Simulation summary

GeSiTe3 (No. 162) by r2SCAN+rVV10 => E_form -0.06 eV atom⁻¹
Nd5Sb3 (No. 193) by r2SCAN+rVV10 => E_form -1.16 eV atom⁻¹
C12H5N18 (No. 2) by r2SCAN+rVV10 => E_form 0.04 eV atom⁻¹
Na2Ge(OH)6 (No. 147) by r²SCAN => E_form -1.43 eV atom⁻¹
Cd3Te2S (No. 156) by r²SCAN => E_form -0.60 eV atom⁻¹
PrNHCl (No. 186) by rev-vdW-DF2 => E_form -1.50 eV atom⁻¹
ZnAlPS (No. 31) by HSE => E_form -0.86 eV atom⁻¹
BaSbSe2F (No. 129) by optB86b-vdW => E_form -1.77 eV atom⁻¹
BiSb3Te6 (No. 160) by HSE06+D3 => E_form -0.16 eV atom⁻¹
FeCo3Al2 (P4/mmm) by revTPSS => E_form -0.42 eV atom⁻¹
SmSbTe (P4/nmm) by r²SCAN => E_form -1.36 eV atom⁻¹
beta-MgMoO4 (C2/m) by HSE => E_form -2.32 eV atom⁻¹; vs experiment: formation enthalpy = -335.5 kcal/mol, or -2.425 eV/atom (298 K)